Calculated properties

formula  space group  system  method  remark  result
Hf3ZrPd2  P4mm  neutral Zr-on-Hf antisite (next to 9 Hf and 5 Pd), 24-atom cell  r2SCAN  -  average outward breathing displacement of the defect's nearest neighbours 0.011 angstrom; largest atomic shift in the host crystal 0.030 angstrom
lithium tetraiodogallate (LiGaI₄)  I-4, #82  neutral Li monovacancy, 48-atom supercell, elemental reference states  PBEsol  -  formation enthalpy 3.36 eV
Hf3S4Se2  P31m  -  vdW-DF3-opt2  doubtful: it includes the strain energy of another functional's geometry  ΔE_f -1.62 eV atom⁻¹
Hf₂TaSe₆  C2/m, #12  freestanding sheet, 2-layer-thick film  LDA  doubtful  E_vac − E_F 5.23 eV
Zr2RuGa3  P63/mmc  neutral Ru-on-Zr antisite, 36-atom cell, from the pure elements  HSE06  doubtful: it includes the strain energy of another functional's geometry  formation enthalpy 0.33 eV
MgWRh₆  P4/mmm, #123  neutral W-on-Rh antisite defect (site 1 of 2), periodic cell with 32 atoms  PBEsol  -  density of states within about 0.4 eV of the Fermi energy 0.817 states/eV per atom
Ag₂MnCr₂S₆  C2/m, #12  -  r2SCAN  -  calculated E_gap 0.53 eV
(010) Ga₃NPAs surface  Imm2, #44  7.4 Å thick film  AM05  doubtful: the gap is so narrow that the bands may be crossed or inverted  calculated E_g^dir 0.056 eV